Computed values

| formula | space group | case | theory | defect's formation energy in mid-gap, under the growth that favours it [eV] | interstitial's formation energy in mid-gap, from its element [eV] |
|---|---|---|---|---|---|
| WSn3O6 | C2/c, #15 | point defect Ni(i) | the study of a defect (r²SCAN+rVV10, against HSE06's band edges) | 1.17 | 0.67 |